We ran DFT (LDA) on Cs2Zn3N2S (P6/mmm, no. 191) and found that its calculated band gap Eg is 0.6 eV.
We ran DFT-PBE on InCrO3 (indium chromium oxide) (R3c, no. 161) (under biaxial strain of +2% in the (11-20) plane) and found that its total magnetic moment per atom is 0.6 Bohr magnetons per atom.
We ran PET-OMat-S (machine-learned potential) on tetragonal BaO2 (I4/mmm) (+3% uniaxial strain along [110]) and found that its strain energy per atom is 4.667 meV per atom and its longitudinal stress in uniaxial tension (+) or compression (−) is 2.744 GPa.
We ran DFT-PBE on ZrTa3Nb4N8 (zirconium tantalum niobium nitride) (P3m1, no. 156) (under biaxial strain of +0.5% in the (0001) plane) and found that its average DOS within approximately ±0.4 eV of the Fermi level is 0.244 states/eV per atom, its strain energy per atom is 1.094 meV per atom and its average in-plane stress (tensile positive) is 3.444 GPa.